Simulation summary

r²SCAN+rVV10 predicts that the reaction O-H* + InMe3 → O-InMe2* + CH4 (first ligand exchange) on AlN(10-10) surface with every top-layer Al capped by one OH and every top-layer N capped by one H (in-plane supercell area 0.93 nm²) (remark: this method missed its lab check on barriers) has an activation energy with respect to the adsorbed reactant of 0.59 eV, a ΔETS with reactants at infinite separation as reference of -0.42 eV, a reverse barrier from the adsorbed products of 1.60 eV and an overall reaction barrier, maximum energy rise from any state to a subsequent state, including product desorption of 0.59 eV.
DFT-r2SCAN gives an O atom (bonded to 2 In and 1 Ga; 3.45 Å from the defect) at an O vacancy (charge +2; the missing O was bonded to 3 Ga; nearest metals Ga at 2.2 Å, Ga at 2.2 Å, Ga at 2.8 Å, Ga at 2.9 Å and Ga at 3.5 Å) in amorphous indium gallium oxide with an atomic In:Ga ratio of 1:1 (remark: not checked against measurements; a learned potential made the glass; without the cell's charged background, about 0.2 eV higher per unit of positive charge; with the core hole its sign may differ) an initial-state O 1s core-level shift (CLS) from the mean O binding energy in the defect-free film of 0.17 eV and a defect-induced initial-state shift in the O 1s binding energy of the same atom of 0.09 eV.
r²SCAN with HSE06 band edges predicts that Ag_i in rutile GeO2 (remark: a lower state may be missing; less sure for a partly filled d or f shell; an unsure finite-size correction; the host's gap may be too narrow) has a (3+/2+) defect level above the top of the valence band of 0.88 eV and a (3+/2+) defect level below the bottom of the conduction band of 2.88 eV.
ωB97M-V//ωB97X-D3(BJ) gives an intermediate in the gas-phase formation of Zr(CH3)3Cl and Al(CH3)2Cl from Zr(CH3)2Cl2 and Al(CH3)3 via ligand exchange (2S+1 = 1, both reactant-side and product-side bonds present) (remark: not checked against measurements) an enthalpy relative to the separated reactants at 298 K of -57.5 kJ/mol.
ωB97M-V//ωB97X-D3(BJ) predicts that the gas-phase ligand-exchange reaction W(CH3)6 + BH3 → WH(CH3)5 + BH2CH3 (remark: not checked against measurements) has a ΔH_rxn at 298 K of -58.8 kJ/mol, a molar Gibbs energy change on reaction at 100 °C and a pressure of 1 bar of -73.4 kJ/mol, a molar Gibbs energy change on reaction at 200 °C and a pressure of 1 bar of -77.1 kJ/mol, a molar Gibbs energy change on reaction at 300 °C and a pressure of 1 bar of -80.6 kJ/mol and a molar Gibbs energy change on reaction at 400 °C and a pressure of 1 bar of -84.2 kJ/mol.
PBEsol on HSE06 geometries gives Al on Hf's site next to La on Zr's site in HfZrO4 (Pc) (polar orthorhombic phase, Hf and Zr in alternate (001) planes, charge -1, spin 1/2, about C1 symmetry, nucleus: O with 2 Zr at 2.05 to 2.16 Å and 1 Hf at 2.12 Å, 4.57 Å from the atom with the most spin) (remark: this charge is never the stable one) a ¹⁷O A_iso of -1.49 MHz, an anisotropic part b of the ¹⁷O hyperfine interaction (A∥ = a_iso + 2b) of -3.96 MHz, a quadrupolar coupling constant χ of oxygen-17 of 1.32 MHz and a site spin magnetisation (Voronoi-cell integration) of 0.024 electrons.
r²SCAN+rVV10 predicts that SnCl4 adsorbed on bare cubic TaN(100), distorted (coverage 0.65 per nm², intact) (remark: partly dissociated, with a bond stretched by over 18%; the thin slab distorts; the surface is metastable, as it has a lower form; at best metastable, as a reacted form is lower in r2SCAN+rVV10) has a shortest Cl_ads–Ta_surf bond distance of 2.50 angstrom, a shortest Sn_ads–N_surf bond distance of 2.23 angstrom and a largest Δd(Sn-Cl) on adsorption of 0.465 angstrom.
DFT-r2SCAN predicts that C on O's site next to Si on Hf's site in HfO2 (Pca21) (charge +1, at a 4-fold site of O, C1 symmetry, local vibrational mode: the 2nd highest of 4, mainly a stretch of O-Si) (remark: its lab check passed, but had no case like this) has a harmonic isotopic shift Δν relative to ¹²C on ¹³C labeling of the defect's C atom of -1.0 1/cm, an isotopic shift Δν in the harmonic approximation (³⁰Si relative to ²⁸Si at the Si atom of the defect) of -8.4 1/cm and a ¹⁶O → ¹⁸O isotope shift of the harmonic frequency for an O atom 1.66 Å from the defect Si atom of -18.8 1/cm.
DFT-r2SCAN predicts that an O atom (bonded to 4 In; 3.52 Å from the defect) at an O vacancy holding two H (charge 0; as two H on metals; the missing O was bonded to 4 In; nearest metals In at 1.7 Å, In at 2.4 Å, In at 2.4 Å, In at 2.8 Å and Zn at 3.7 Å) in amorphous indium zinc oxide with an atomic In:Zn ratio of 2:1 (remark: not checked against measurements; a learned potential made the glass; includes a lasting rearrangement of the glass; with the core hole its sign may differ) has an initial-state O 1s core-level shift (CLS) from the mean O binding energy in the defect-free film of 0.50 eV and a defect-induced initial-state shift in the O 1s binding energy of the same atom of 0.19 eV.
DD-PBE0 on HSE06 geometries predicts that Fe_Hf in Hf1 O4 Si1 (I4_1/amd) (net charge -2, electron spin 2, approximately tetragonal D2d symmetry) has an integrated spin density summed over all Fe sites of 3.77 electrons, an integrated spin density summed over all Hf sites of 0.01 electrons, an integrated spin density summed over all O sites of 0.21 electrons and an integrated spin density summed over all Si sites of 0.01 electrons.
r²SCAN+rVV10 predicts that the band of the antisymmetric N-C stretch of CH3 bonded to N (one mode per cell) at the reacting site after the step SiMe3(NMe2) → SiMe3* + NMe2* on bare GaN(10-10) surface (1.0 nm² per periodic cell) (remark: not checked against measurements; the product may have lower forms) has an infrared intensity per cell for polarization perpendicular to the surface of 0.0 km/mol.
LAK with a full core hole on r²SCAN geometries predicts that an O atom (of a hydroxyl; neighbours In at 2.17 Å (which has 5 O), In at 2.32 Å (6 O), In at 2.34 Å (6 O); H at 0.974 Å; 0.97 Å from the defect) at interstitial H (charge +1; as a hydroxyl; nearest metals Zn at 2.4 Å, In at 2.4 Å, In at 2.7 Å, In at 2.8 Å and In at 3.0 Å) in amorphous mixed oxide of indium, gallium and zinc in the atomic proportions 4:2:3 (remark: such values missed their lab check; a learned potential made the glass) has a shift in the O K-edge absorption threshold with respect to the same atom without the defect of 2.00 eV and an E_centroid(with defect) − E_centroid(without defect) for the same atom's O K-edge absorption of 1.11 eV.
DFT-PBEsol gives antipolar orthorhombic (Pbca) Hf0.5Zr0.5O2 with Gd on 12.5% of the cation sites and F on 6.25% of the anion sites (stress-free, one quasi-random Hf14Zr14Gd4O60F4 cell) (remark: not checked against measurements) a relative energy (polar Pca2_1 phase = 0) of -10.4 meV per formula unit.
ωB97M-V/C-PCM//B3LYP-D4 gives the aqueous cleavage of the Zr-O bond of Zr(OH)2F-OZr(OH)3 (a cluster model of ZrO2) by H3PO4 (3 further explicit waters, etchant at 1 mol/L, a path on which the metal first binds the new group) (remark: this method missed its lab check; the metal has fewer neighbors than in many solids, so may react far more easily than its film; the metal may hold too few waters; ωB97M-V's barriers on metals are below measured ones; forms with a further bridge, which can be much lower, were left out) an activation free energy at 25 °C (largest rise from the reactants or any earlier minimum, on or off the pathway) of 65.7 kJ/mol and a log10 of the Eyring rate constant per bond (s⁻¹) at 25 °C and 1 M etchant of 1.3.
B3LYP-D4/C-PCM gives the second transition state for Ge–O bond breaking in GeO wet etching by aqueous F⁻ (cluster model Ge(OH)-OGeOH) (3 further explicit waters, etchant at 1 mol/L, associative path; at this point: 2 H transfers) a Ge–O distance to the leaving group of 1.879 angstrom and an imaginary frequency (absolute value) of 777 1/cm.
HSE06 on r²SCAN geometries predicts that the metal atom (of those within 4 Å) whose 1s level changes most at interstitial H (charge +1) in low-density amorphous InGaZnO4 (5.24 g/cm³) (remark: such values missed their lab check; a learned potential made the glass; some sites include a lasting rearrangement of the glass) has an average magnitude of C_Q(⁶⁷Zn) over 16 such Zn sites of 32.7 MHz, a ⁶⁷Zn C_Q magnitude (min of 16 Zn sites) of 13.3 MHz, a max abs(C_Q) of ⁶⁷Zn over 16 sites where the atom is Zn of 51.3 MHz, a 1σ scatter of absolute ⁶⁷Zn C_Q values over 16 sites occupied by Zn of 11.3 MHz and a magnitude of the ⁶⁷Zn quadrupole coupling constant C_Q (e²qQ/h), mean of 12 sites bonded to 4 O of 27.3 MHz.
r²SCAN on r²SCAN+rVV10 geometries gives a surface Ti atom (bonded to 5 N, and to N of the adsorbate; level with the adsorbate-free surface's top heavy atom; one of 2 alike) beside the adsorbed product of the step N2H4 → NHNH2* + H* (N2H4 dissociates at a bond to H) on bare TiN(100) surface (adsorbate coverage of 0.86 per nm²) (remark: the program warned about the relaxation's electronic state; the product may have lower forms) a ground-state Bader charge of Ti of 1.89 e, a QTAIM charge of Ti in the presence of the core hole, including the hole's charge of 1.51 e and a peak-to-peak variation of the initial-state titanium 2p3/2 shift among like atoms of 0.07 eV.
r²SCAN+rVV10 gives rutile TiO2 with 1 Al for Ti and 1 interstitial H in 8 formula units (lowest arrangement found, (101) film clamped to the lattice of SnO2, space group P1) (remark: not checked against measurements; for one orientation of the dopants; the film keeps a shear from its dopants' order) an in-plane strain ε∥ applied via the basal lattice parameter (> 0 for tension) of 3.68 % and an in-plane strain imposed via lattice parameter c (positive = tensile) of 8.79 %.
r²SCAN-D4//rev-vdW-DF2 predicts that solid Hf(C15H39N4Si3)(Me) (C15H39N4Si3 has SMILES C[Si](C)(C)[N-]CCN(CC[N-][Si](C)(C)C)CC[N-][Si](C)(C)C) (molecular crystal, space group Pbca, 8 formula units per primitive cell, hypothetical packing copied from the Zr analogue) (remark: the same calculation in rev-vdW-DF2 missed its lab check on differences between like compounds) has a sublimation energy excluding zero-point and thermal contributions of 107.3 kJ/mol, a sublimation enthalpy at 298 K from the static energy with a −2RT correction of 102.3 kJ/mol and a static sublimation energy (D4 dispersion term only) of 81.6 kJ/mol.
rev-vdW-DF2//r²SCAN+rVV10 predicts that initially bare Co(0001), after adsorbing 4.8 Cl per nm² (0.63 nm² cell) (remark: r2SCAN+rVV10 missed its lab check on level shifts) has a WF of 5.24 eV and a work function change relative to the unmodified surface of 0.00 eV.
G0W0@ωB97X-D3(BJ)//ωB97X-D3(BJ) predicts that gaseous HfO2 (name: hafnium dioxide) (remark: not checked against measurements) has a BE of occupied level 7 (levels counted from the highest, degeneracies grouped) of 25.3 eV and a BE of occupied level 8 (levels counted from the highest, degeneracies grouped) of 25.8 eV.
HSE06//r²SCAN+rVV10 gives the reaction HF(g) → HF(surface, split or whole) on (10-10) face of β-Si3N4 (4.5 NH2 + 4.5 NH per nm²) after adsorption of 4.5 HF per nm² (1.32 nm² slab cell) (remark: not checked against measurements) a coverage-averaged reaction energy, 0 → this coverage of -1.34 eV and a ΔEr averaged over the coverage interval starting at 3.0 nm⁻² and ending at this coverage of -1.28 eV.
r²SCAN on HSE06 geometries predicts that the Te_Si–F_i pair in diamond cubic Si (Fd-3m) (charge 0, spin 1/2, about C3v symmetry, nucleus: Si with 4 Si at 2.36 Å, 4.49 Å from the atom with the most spin, mean of 3 alike) (remark: the cell is far too small for this state; sensitive to the k-mesh; the isotropic part lacks core polarization) has a ²⁹Si Fermi contact term of -23.5 MHz and a silicon-29 dipolar hyperfine coupling constant (A∥ − A_iso)/2 of -0.03 MHz.
RPBE//rev-vdW-DF2 gives CHOH(ads) on Ru(0001) precovered with cyclopentadienyl (Cp) groups at 1.3 per nm² (slab cell with a surface area of 1.59 nm²) (remark: the same calculation in rev-vdW-DF2 missed its lab check on clean surfaces; an adsorbed state may be short-lived; the clean surface's cell may differ in width) a ΔΔE_ads vs. clean surface (positive = weaker binding) of 0.09 eV.
HISS gives the F_O defect in a-Ga-Zn-O (Ga/Zn = 1/1) (O site, d(Ga–O) = 1.85, 1.86, 1.87 Å in the defect-free cell, EF = E_CBM, chemical potentials from ½F2 and ½O2) (remark: a learned potential made the glass; not checked against measurements; one site in one model) a charged-state formation energy (q = +1) of 0.48 eV.
r²SCAN+rVV10 gives the ligand transfer F* + B(CH3)3 → CH3* + BF(CH3)2, which hands CH3 to a top Al atom (originally bonded to 2 O and 2 F) on amorphous Al2O3 (7.2 F nm⁻²) (1.11 nm² slab cell) (remark: this method missed its lab check on barriers; one patch of a glass that a learned potential made; the surface is metastable, as it has a lower form) a reaction barrier with respect to the adsorbed reactant of 0.63 eV, a saddle-point energy relative to the separated reactants of 0.15 eV and a reverse barrier from the adsorbed products of 0.16 eV.
RPBE on rescaled r²SCAN geometries gives a freestanding 0.44-nm-diameter nanowire oriented along the [0001] direction of Al3 Pd2 (P-3m1) (5-atom Al3Pd2 repeat unit) (remark: not checked against measurements) an energy ΔE above the bulk crystalline phase (T = 0 K) of 1.177 eV/atom and a (E − E_bulk)/A at 0 K (A the nominal surface area) of 1.28 J m⁻².
rev-vdW-DF2 predicts that a 180°-twisted (antiparallel) PtS2 bilayer whose stacking slides from AbC AcB to AbC BaC (biaxial strain ε = +2%, site order: bottom to top, uppercase = anion) (remark: not checked against measurements; this method probably binds layers somewhat too strongly) has an interlayer adhesion energy of 21.22 meV/Å², an interlayer slip barrier of 27.53 meV per unit cell and an area-normalized sliding barrier of 2.429 meV/Å².
rev-vdW-DF2 gives SiH3Cl(ads) → SiH2Cl(ads) + H(ads) on Si-terminated IrSi(011), axes b < a < c, at an F precoverage of 5.1 nm⁻² (slab cell with a surface area of 1.57 nm²) (remark: this method missed its lab check on clean surfaces' barriers) a reverse activation barrier from the separately adsorbed products of 1.33 eV.
DFT-r2SCAN gives Cr_Ga in luzonite Ga3AlAs4 (P-43m) (chemically ordered alloy) a Bader charge on Cr for defect charge state q = +1 of 1.04 e, a Bader charge on Cr for defect charge state q = 0 of 1.03 e, a Bader charge on Cr for defect charge state q = -1 of 0.94 e and a Bader charge on Cr for defect charge state q = -2 of 0.76 e.
r²SCAN on HSE06 geometries predicts that the B_C–P_Si pair in 3C-SiC (F-43m) (3C polytype, charge +1, spin 1/2, about Cs symmetry, nucleus: P with 3 C at 1.83 Å and 1 B at 1.86 Å, part of the defect, 1.86 Å from the atom with the most spin) (remark: probably depends on the cell's size) has a site spin magnetisation (Voronoi-cell integration) of 0.003 electrons.
DFT-PBEsol gives Pt-vacancy-assisted migration of Pt-site Ge in Pt (Fm-3m) (path: the lowest for long-range travel) (remark: this method missed its lab check) a lowest principal value of the elastic dipole difference, saddle point minus orientation-averaged ground state (positive = expansive) of 1.5 eV, a middle eigenvalue of ΔP = P_saddle − ⟨P_ground state⟩, with ⟨ ⟩ the average over orientations (positive for lattice expansion) of 1.9 eV and a largest principal value of the saddle-point elastic dipole tensor relative to the orientationally averaged ground-state dipole tensor (positive for lattice expansion) of 9.0 eV.